Computed values

With r²SCAN+D4, we obtain for HgIF in Pmmn (remark: without LO-TO splitting) a highest Γ-point phonon frequency of 284 cm-1.